First-principles data

[r2SCAN meta-GGA] Ag6ZnGa5 in C2/m: Ga 4p electron count per atom (filled states) = 2.3, band center ε_4p − EF of occupied Ga states = -3.89 eV
[r2SCAN meta-GGA] Sc3Rh3Ge2Si in P-62m: Sc 3d electron count per atom (filled states) = 1.9, band center ε_3d − EF of occupied Sc states = -2.30 eV, Rh 4d electron count per atom (filled states) = 8.3, band center ε_4d − EF of occupied Rh states = -2.98 eV, Ge 4s electron count per atom (filled states) = 1.4, band center ε_4s − EF of occupied Ge states = -9.20 eV
[r2SCAN meta-GGA] Cs4Mg2PbSn in Amm2: Sn 5s electron count per atom (filled states) = 1.8, centroid of the occupied Sn 5s PDOS (E_VBM = 0) = -6.34 eV, Sn 5p electron count per atom (filled states) = 4.1, centroid of the occupied Sn 5p PDOS (E_VBM = 0) = -0.71 eV
[r2SCAN meta-GGA] NbZn16 in Cmcm: Nb 4d electron count per atom (filled states) = 5.5, band center ε_4d − EF of occupied Nb states = -2.16 eV, Zn 3d electron count per atom (filled states) = 10, band center ε_3d − EF of occupied Zn states = -7.93 eV
[r2SCAN meta-GGA] SrPtSi2 in Cmcm: Pt 5d electron count per atom (filled states) = 9.0, band center ε_5d − EF of occupied Pt states = -4.38 eV, Si 3p electron count per atom (filled states) = 3.1, band center ε_3p − EF of occupied Si states = -3.36 eV
[r²SCAN+rVV10] C16H39NaO6Si3 in R3: O 2p electron count per atom (filled states) = 4.5, centroid of the occupied O 2p PDOS (E_VBM = 0) = -4.77 eV
[r2SCAN meta-GGA] Hf2VPd in P4/mmm: Hf 5d electron count per atom (filled states) = 3.0, band center ε_5d − EF of occupied Hf states = -2.21 eV, V 3d electron count per atom (filled states) = 3.9, band center ε_3d − EF of occupied V states = -1.52 eV, Pd 4d electron count per atom (filled states) = 9.2, band center ε_4d − EF of occupied Pd states = -4.12 eV
[r2SCAN meta-GGA] Ni5ZnGa4 in P4/mmm: Ga 4p electron count per atom (filled states) = 2.5, band center ε_4p − EF of occupied Ga states = -4.78 eV
[r2SCAN meta-GGA] YPtZnAl2 in I4mm: Al 3p electron count per atom (filled states) = 2.5, band center ε_3p − EF of occupied Al states = -3.46 eV
[r²SCAN+U] Rb2KCeBr6 in P21/c: Rb 4p electron count per atom (filled states) = 6.0, centroid of the occupied Rb 4p PDOS (E_VBM = 0) = -10.41 eV, K 3p electron count per atom (filled states) = 6.0, centroid of the occupied K 3p PDOS (E_VBM = 0) = -13.07 eV, Ce 5d electron count per atom (filled states) = 1.6, Ce 4f electron count per atom (filled states) = 1.2
[r²SCAN+U+rVV10] CsPbCoCl5 in C2/c: Cs 5p electron count per atom (filled states) = 6.0, centroid of the occupied Cs 5p PDOS (E_VBM = 0) = -6.56 eV, Pb 6s electron count per atom (filled states) = 2.0, centroid of the occupied Pb 6s PDOS (E_VBM = 0) = -6.00 eV, Pb 6p electron count per atom (filled states) = 1.2, Co 3d electron count per atom (filled states) = 7.2
[r2SCAN meta-GGA] La6Ni2Ge in Immm: La 5d electron count per atom (filled states) = 2.3, band center ε_5d − EF of occupied La states = -1.51 eV, La 4f electron count per atom (filled states) = 0.2, band center ε_4f − EF of occupied La states = -1.28 eV, Ni 3d electron count per atom (filled states) = 8.8, band center ε_3d − EF of occupied Ni states = -2.07 eV
[r2SCAN meta-GGA] Cr2FeZnN in P4/mmm: N 2p electron count per atom (filled states) = 4.3, band center ε_2p − EF of occupied N states = -6.63 eV
[r2SCAN meta-GGA] Nb3W2Mo3 in Immm: Nb 4d electron count per atom (filled states) = 4.2, band center ε_4d − EF of occupied Nb states = -2.21 eV, W 5d electron count per atom (filled states) = 4.9, band center ε_5d − EF of occupied W states = -2.45 eV, Mo 4d electron count per atom (filled states) = 5.2, band center ε_4d − EF of occupied Mo states = -2.38 eV
[r2SCAN meta-GGA] V5CrAl2 in I4/mmm: V 3d electron count per atom (filled states) = 4.0, band center ε_3d − EF of occupied V states = -1.76 eV, Cr 3d electron count per atom (filled states) = 5.2, band center ε_3d − EF of occupied Cr states = -1.86 eV, Al 3p electron count per atom (filled states) = 2.5, band center ε_3p − EF of occupied Al states = -3.14 eV
[r2SCAN meta-GGA] LaIrPtGa5 in Imm2: Pt 5d electron count per atom (filled states) = 8.9, band center ε_5d − EF of occupied Pt states = -4.16 eV, Ga 4s electron count per atom (filled states) = 1.1, band center ε_4s − EF of occupied Ga states = -6.85 eV, Ga 4p electron count per atom (filled states) = 2.0, band center ε_4p − EF of occupied Ga states = -3.88 eV
[r²SCAN+rVV10] K3Np3SnS8 in R-3m: K 3p electron count per atom (filled states) = 6.0, band center ε_3p − EF of occupied K states = -14.37 eV, Np 6d electron count per atom (filled states) = 2.0, Np 5f electron count per atom (filled states) = 4.1, band center ε_5f − EF of occupied Np states = -0.90 eV, Sn 5s electron count per atom (filled states) = 1.4
[r²SCAN+U] MnTa3(PO4)6 in P1: O 2p electron count per atom (filled states) = 5.0, centroid of the occupied O 2p PDOS (E_VBM = 0) = -4.07 eV
[r²SCAN+U] Y4MgV3O12 in P-1: Y 4d electron count per atom (filled states) = 1.2, centroid of the occupied Y 4d PDOS (E_VBM = 0) = -4.66 eV, V 3d electron count per atom (filled states) = 3.1, centroid of the occupied V 3d PDOS (E_VBM = 0) = -3.04 eV, O 2p electron count per atom (filled states) = 5.0, centroid of the occupied O 2p PDOS (E_VBM = 0) = -4.12 eV
[r2SCAN meta-GGA] Ag2GaSn in P4/mmm: Sn 5s electron count per atom (filled states) = 1.5, band center ε_5s − EF of occupied Sn states = -7.21 eV, Sn 5p electron count per atom (filled states) = 2.8, band center ε_5p − EF of occupied Sn states = -3.73 eV
[r2SCAN meta-GGA] MgGaAlO4 in P4122: O 2p electron count per atom (filled states) = 5.2, centroid of the occupied O 2p PDOS (E_VBM = 0) = -2.03 eV
[r2SCAN meta-GGA] Cm4Se7S in P1: number of electrons in occupied 6d states per curium atom = 1.9, number of electrons in occupied 5f states per curium atom = 7.1, occupied Cm 5f band center relative to the VBM = -3.74 eV, Se 4p electron count per atom (filled states) = 4.4, centroid of the occupied Se 4p PDOS (E_VBM = 0) = -3.28 eV, S 3p electron count per atom (filled states) = 4.7
[r²SCAN+rVV10] C16H12BrNO in P-1: C 2p electron count per atom (filled states) = 2.8, centroid of the occupied C 2p PDOS (E_VBM = 0) = -5.18 eV, H 1s electron count per atom (filled states) = 0.7, centroid of the occupied H 1s PDOS (E_VBM = 0) = -6.16 eV, O 2p electron count per atom (filled states) = 4.7, centroid of the occupied O 2p PDOS (E_VBM = 0) = -3.38 eV
[r2SCAN meta-GGA] SrMg3Ga2 in C2/m: Ga 4s electron count per atom (filled states) = 1.6, band center ε_4s − EF of occupied Ga states = -6.10 eV, Ga 4p electron count per atom (filled states) = 3.5, band center ε_4p − EF of occupied Ga states = -1.75 eV
[r²SCAN+rVV10] C8H12Br2N5ORe in P-1: N 2p electron count per atom (filled states) = 3.5, centroid of the occupied N 2p PDOS (E_VBM = 0) = -5.91 eV, H 1s electron count per atom (filled states) = 0.6, centroid of the occupied H 1s PDOS (E_VBM = 0) = -6.75 eV, Br 4p electron count per atom (filled states) = 5.5, centroid of the occupied Br 4p PDOS (E_VBM = 0) = -2.32 eV
[r2SCAN meta-GGA] Li3TaO4 in Pmn21: Ta 5d electron count per atom (filled states) = 2.5, centroid of the occupied Ta 5d PDOS (E_VBM = 0) = -2.45 eV, O 2p electron count per atom (filled states) = 5.1, centroid of the occupied O 2p PDOS (E_VBM = 0) = -1.30 eV
[r2SCAN meta-GGA] TiPtAuAl in F-43m: Ti 3d electron count per atom (filled states) = 2.9, band center ε_3d − EF of occupied Ti states = -2.45 eV, Pt 5d electron count per atom (filled states) = 9.0, band center ε_5d − EF of occupied Pt states = -3.90 eV, Au 5d electron count per atom (filled states) = 9.6, band center ε_5d − EF of occupied Au states = -5.65 eV
[r²SCAN+rVV10] Cs3Ca2I2Br5 in I4/mmm: Cs 5p electron count per atom (filled states) = 6.0, centroid of the occupied Cs 5p PDOS (E_VBM = 0) = -6.82 eV, I 5p electron count per atom (filled states) = 5.7, centroid of the occupied I 5p PDOS (E_VBM = 0) = -0.37 eV, Br 4p electron count per atom (filled states) = 5.8, centroid of the occupied Br 4p PDOS (E_VBM = 0) = -1.52 eV
[r²SCAN+rVV10] La7SbS5 in Cmcm: Sb 5p electron count per atom (filled states) = 3.6, band center ε_5p − EF of occupied Sb states = -2.58 eV, S 3p electron count per atom (filled states) = 4.5, band center ε_3p − EF of occupied S states = -4.58 eV
[r2SCAN meta-GGA] Mg2In3Ga4 in C2/c: Ga 4p electron count per atom (filled states) = 2.1, band center ε_4p − EF of occupied Ga states = -3.48 eV
[r²SCAN+rVV10] LaSnS in P4/nmm: S 3p electron count per atom (filled states) = 4.6, band center ε_3p − EF of occupied S states = -3.28 eV
[r²SCAN+rVV10] CaPa2Se6 in C2/m: Pa 6d electron count per atom (filled states) = 2.8, Pa 5f electron count per atom (filled states) = 1.7, centroid of the occupied Pa 5f PDOS (E_VBM = 0) = -0.92 eV, Se 4p electron count per atom (filled states) = 4.4, centroid of the occupied Se 4p PDOS (E_VBM = 0) = -1.50 eV